Compound; Symmetry; System; Functional; Remark; Result
substitutional N at the O site in amorphous InGaZnO4; -; oxygen position formerly bound to zinc at 1.92, 1.95 and 2.22 Å and indium at 2.09 Å, Fermi level at the bottom of the conduction band, relative to half a molecule each of N2 and O2; DFT-HSE06; "a learned potential made the glass; not checked against measurements, and a related check on crystals missed; one site in one model"; "charged-state formation energy (q = +1) 5.67 eV; charged-state formation energy (q = -1) 4.15 eV"
hexagonal La2O3; P-3m1; vacancy of O next to interstitial H, in its lowest form at each charge; DFT-r2SCAN; "the spin is unsure; not checked against measurements"; "ΔV_rel (q = -2, EF = EV) 5.3 Å3; defect relaxation volume in charge state -2 at EF = E_CBM 4.7 Å3"
bare ruthenium(0001); -; "reaction C2F3O2* → C2F3O* + O* at a full inhibitor layer of CF3COOH (bound by CF3COOH → C2O2F3* + ½ H2; 6.3 per nm²), lateral cell area: 1.57 nm²"; transition-state theory on r²SCAN+rVV10; "this method missed its lab check on layers' densities and losses; the products may lie far above their lowest places"; log kb (base 10, backward reaction, s⁻¹) at 250 °C 9.0
Cu surface vacancy on C2/m CuAl(100) with Al/Cu termination; -; ideally cleaved surface, lowest-energy termination, cell angle β = 125°; DFT-r2SCAN; "not checked against measurements; a lower path may exist; this ideal face wouldn't be stable in equilibrium"; "harmonic TST attempt frequency for the hop across [0-10] 88 THz; modulus of the imaginary normal-mode frequency at the saddle-point configuration, across [0-10] 2.0 THz"
B_Al–O_N complex at the 180° domain wall lying in the (11-20) plane of wurtzite AlN; -; one defect pair per 107 Å² of armchair inversion boundary, overall charge +1, nonpolar parent-cell positions (0.333, 0.667, 0) and (-0.333, 0.333, 0); r²SCAN+rVV10; -; "distance from O to its nearest bonded neighbour in the preferred domain 1.83 Å; net atomic charge of O from Bader analysis, preferred domain -1.75 e"
bcc Mo(111) with a flat, clean surface; -; 155 Å² surface cell; DFT-r2SCAN; not checked against measurements; "fraction of reflected electrons with conserved in-plane wavevector 1; fraction of electrons reflected into a different band 0.46"
Cl_O defect in a-In-Ga-Zn-O with a cation ratio of In:Ga:Zn = 2:1:2; -; -; DFT-HSE06; "a learned potential made the glass; not checked against measurements"; "RMS deviation of the O vacancy filling reaction energy from its site average (source ½Cl2, q = 0 unfilled and +1 filled, electron chemical potential at the CBM) 0.38 eV; RMS deviation of the O vacancy filling reaction energy from its site average (source ½Cl2, q = +2 unfilled and +1 filled, electron chemical potential at the CBM) 0.57 eV"
interstitial O in a non-crystalline In-Ga-Zn mixed oxide (In:Ga:Zn = 3:2:1 by moles of metal); -; at a site where it rests at charge 0 as a peroxide ion, with O bonded to Zn at 2.10 Å, In at 2.13 Å, In at 2.37 Å, and O bonded to Ga at 2.08 Å, In at 2.27 Å, In at 2.58 Å; DFT-r2SCAN; "a learned potential made the glass; not checked against measurements, and a related check on crystals missed; one site in one model"; (2-/0) charge transition level above the VBM 0.55 eV
amorphous Si3N4 with 4.3 NH2 and 4.3 NH per 100 Å² of surface; -; "reaction N-[C4H8O]* + HfI4 → N-HfI3* + [C4H8O]I* at a full inhibitor layer of butanal (bound by butanal → C4H8O*; 0.9 per nm²), 10 Pa gas pressure, 1.16 nm² cell"; transition-state theory on r²SCAN+rVV10; "not checked against measurements; an unconfirmed saddle; its edge-sharing tetrahedra may be unusually reactive; one patch of a glass that a learned potential made; the product can fall back, so it assumes a further step that takes 1 s; the slab has a lower form; with estimated vibrations"; "common logarithm of the net per-site reaction rate in s⁻¹ at 150 °C, competition from other reactions ignored -2.0; common logarithm of the net per-site reaction rate in s⁻¹ at 250 °C, competition from other reactions ignored -1.6; common logarithm of the net per-site reaction rate in s⁻¹ at 350 °C, competition from other reactions ignored -2.5"
Si0.5Ge0.5(100)-(2×1) with the dangling bond of each dimer atom saturated by one Cl; -; BCl3 adsorbed, lateral cell area: 1.22 nm²; r²SCAN+rVV10; one random arrangement of the alloy; "dipole moment change per cell upon adsorption (positive end outward = positive) -0.03 e Å; adsorption-energy ZPE correction 0.01 eV; ΔS_ads (harmonic, 250 °C, 1 bar) -138 J/(mol K)"
gas-phase reaction Mo(PhEt)2 → Mo(cyclo[C(CH2)CHCHCHCHCH])(PhEt) + CH3; -; PhEt: ethylbenzene; RPBE//PBE0-D3(BJ); not checked against measurements; heat of reaction, ΔH, at 298 K 267.8 kJ/mol
RhSi; Pnma; interstitial Rh; RPBE + defect scattering theory; "not checked against measurements; only the initial slope, as a whole at.% may add far less; may depend on the cell's size"; average residual resistivity per at.% over crystal directions, dilute limit 347 μΩ cm per at.%
α-cristobalite SiO2(101) surface with 4.9 single silanol groups per nm²; -; "surface O atom (bonded to Si, and to Al of the adsorbate; 0.4 Å below the adsorbate-free surface's top heavy atom) beside the adsorbed product of the step O-AlCl2* + NH3 → O-AlCl(NH2)* + HCl (earlier: AlCl3 monomer binds at O-H and loses Cl as HCl), surface coverage 0.61 nm⁻²"; PBEsol ΔSCF on r²SCAN+rVV10 geometries; "its lab check passed, but had no case like this; the product may have lower forms"; "O 1s XPS peak position on a binding-energy scale zeroed at the adsorbate-free surface's vacuum level and calibrated with one measured line 537.06 eV; O 1s core-level shift with respect to the substrate line -0.88 eV"
Pca2₁ HfO2 with 6.25% Ni on cation sites, compensated by vacancies on 3.12% of O sites; -; no applied stress, one quasirandom Hf30Ni2O62 supercell, lowest-energy route found for polarity inversion of 32 f.u., path unconstrained; HSE06 on r²SCAN+rVV10 geometries; an electronic state is unsure; computed energy gap (at the transition state) 4.21 eV
gaseous c-C4HF7⁺; -; doublet, rearranged, cation of: heptafluorocyclobutane; ωB97X-D3(BJ); -; energy of zero-point vibrations 1.502 eV
gaseous TaO2I; -; name: iododioxotantalum; B2GP-PLYP-D3(BJ)//ωB97X-D3(BJ); not checked against measurements; "vertical ionization energy 10.07 eV; adiabatic ionisation energy 9.75 eV; adiabatic electron affinity (AEA) 2.68 eV"
gaseous TaHF; -; name: fluorohydridotantalum; binary-encounter-Bethe (BEB) theory on Hartree-Fock orbitals with an ωB97M-V threshold; "not checked against measurements; Hartree-Fock's electronic state may differ from DFT's; a ground state's spin is unsure"; "peak electron-impact TICS 6.66 Å²; incident electron energy at maximum ionization cross section 70 eV"
tin ad-atom on a free-standing single sheet of hexagonal BN; -; -; DFT-HSE06; such sites, shapes and spins missed their lab check; "N_↑ − N_↓ (q = +2) 0.0 μ_B; nearest-neighbor distance of the Sn atom (to N) in the +2 charge state 2.43 Å; Sn Bader charge, charge state +2 1.37 e; N_↑ − N_↓ (q = +1) 1 μ_B; nearest-neighbor distance of the Sn atom (to N) in the +1 charge state 2.58 Å; Sn Bader charge, charge state +1 0.76 e"
aqueous acid–base equilibrium [Sn(OH)2(H2O)] ⇌ H⁺ + [Sn(OH)3]⁻; -; -; r²SCAN-D4/SMD//B3LYP-D4 with no outer waters and a literature proton hydration energy; "the same calculation in ωB97M-V/SMD missed its lab check; the method's mean absolute error on like measurements is 4.0 log units"; pK_a at 25 °C 7.8
hydroxylated α-Al2O3(0001) (15.3 bridging OH/nm²); -; "surface O atom (bonded to H and 2 Al, and to Hf of the adsorbate; donating 2 H bonds to O; 0.2 Å above the adsorbate-free surface's top heavy atom) beside intact adsorbed Hf(OiPr)4, surface coverage 0.73 nm⁻²"; HSE06 ΔSCF on r²SCAN+rVV10 geometries; its lab check passed, but had no case like this; "O 1s XPS peak position on a binding-energy scale zeroed at the adsorbate-free surface's vacuum level and calibrated with one measured line 535.96 eV; O 1s core-level shift with respect to the substrate line 1.81 eV"
(110) face of bare tungsten; -; ordered monolayer of the alkyne C8H6 (R-C≡CH → RCC* + ½ H2, R = phenyl), coverage 4.72 molecules nm⁻², 2 per surface cell; BEEF-vdW on rev-vdW-DF2 geometries; not checked against measurements; "reaction energy per molecule relative to the uncoated surface and gas-phase molecules (negative = favorable) -3.41 eV; substrate work function before coating 5.05 eV"
Σ17 (410)[001] symmetric tilt grain boundary in fluorite NiSi2; -; -; r²SCAN + Landauer transport; "this method missed its lab check on pure metals' clean boundaries; a lower structure may exist; may not be converged"; "area-normalized resistance 3.56 fΩ m²; mean probability of electron backscattering at the interface 64.9 %; ballistic Landauer conductance per unit area 0.1825 ×10¹⁵ S/m²"
Langmuir–Hinshelwood step from Ir(acac)3* and O* to Ir(CH3C(O)CC(CH3)O)(acac)2* and OH* on Ir(211); -; acac: acetylacetonate; r²SCAN+rVV10//rev-vdW-DF2; the same calculation in rev-vdW-DF2 missed its lab check; Ea relative to separately adsorbed reactants 1.34 eV
bare Ru(0001) as against amorphous HfO2 with 6.7 × 10¹⁴ OH/cm²; -; "initial uptake of HfCl4 after the inhibitor pentanenitrile (100 Pa; a full layer wherever it stays), precursor partial pressure 10 Pa"; transition-state theory on optB88-vdW//r²SCAN+rVV10 (no better than guessing on published processes); "r2SCAN+rVV10 missed its lab check on sticking probabilities; first steps on ideal surfaces, not a film's selectivity; one patch of a glass that a learned potential made; this approach missed its lab check on selectivity; uptake on HfO2 may be too high; uptake on Ru(0001) may be too high"; base-10 logarithm of the uptake rate on Ru(0001) relative to HfO2 at 350 °C 0.0